Co2Ti3Sc2 (space group #12) | r²SCAN+SOC | μ_orb of Sc (spins ∥ [0.71 0 1]) 0.002 μ_B | μ_orb of Co (spins ∥ [0.71 0 1]) 0.033 μ_B | orbital magnetic moment of scandium with spins along the b axis -0.001 μ_B | orbital magnetic moment of cobalt with spins along the b axis 0.024 μ_B
IrRhCoFe (space group #47) | r²SCAN+SOC | orbital magnetic moment of iron with spins along [0 3 −2] 0.074 μ_B | orbital magnetic moment of cobalt with spins along [0 3 −2] 0.080 μ_B
Co3FeY2 (space group #194) | r²SCAN+SOC | orbital contribution to the Y magnetic moment with spins oriented along the c axis -0.014 μ_B | orbital contribution to the Fe magnetic moment with spins oriented along the c axis 0.048 μ_B | orbital magnetic moment of yttrium with spins along the a axis -0.013 μ_B | orbital magnetic moment of iron with spins along the a axis 0.060 μ_B
RuMn2Ge (space group #216) | r²SCAN+SOC | orbital magnetic moment of ruthenium with spins along [1 −1 1] -0.012 μ_B | orbital magnetic moment of germanium with spins along [1 −1 1] -0.002 μ_B | orbital magnetic moment of ruthenium with spins along [110] 0.010 μ_B | orbital magnetic moment of germanium with spins along [110] 0.002 μ_B
Ni2PdCu6 (space group P-6m2) | r²SCAN+SOC | orbital contribution to the Ni magnetic moment with spins oriented along the c axis 0.047 μ_B
Cr3Mo2B2 (space group #12) | r²SCAN+SOC | μ_orb of Mo (spins ∥ [0.07 0 1]) 0.003 μ_B | orbital magnetic moment of molybdenum with spins along the b axis 0.003 μ_B
Co4La2Ge3P (space group #99) | r²SCAN+SOC | orbital contribution to the P magnetic moment with spins oriented along the c axis 0.002 μ_B | orbital magnetic moment of phosphorus with spins along the a axis 0.001 μ_B
Mn2Sr4O7 (space group #14) | r²SCAN+SOC | orbital contribution to the Mn magnetic moment with spins oriented along the c axis -0.011 μ_B | orbital magnetic moment of manganese with spins along the b axis -0.008 μ_B
CuPd6Mn (space group #225) | r²SCAN+SOC | orbital magnetic moment of manganese with spins along [1 1 −1] 0.016 μ_B | orbital magnetic moment of palladium with spins along [1 1 −1] 0.003 μ_B | orbital magnetic moment of manganese with spins along [1 −1 0] 0.017 μ_B
HfCrF6 (space group #139) | r²SCAN+SOC | orbital magnetic moment of chromium with spins along [110] -0.012 μ_B
IrMnGe (space group #189) | r²SCAN+SOC | orbital contribution to the Mn magnetic moment with spins oriented along the c axis 0.039 μ_B | orbital contribution to the Ir magnetic moment with spins oriented along the c axis 0.029 μ_B | orbital magnetic moment of manganese with spins along the a axis 0.045 μ_B | orbital magnetic moment of iridium with spins along the a axis 0.020 μ_B
Co3Fe (space group #139) | r²SCAN+SOC | orbital contribution to the Fe magnetic moment with spins oriented along the c axis 0.058 μ_B | orbital magnetic moment of iron with spins along the a axis 0.054 μ_B